DFT results

Compound & Symmetry & Theory & First-shell Sb bond distance (max.) [Å] \\
\hline
La4PSbAs2 & Cmmm & r²SCAN & 3.211 \\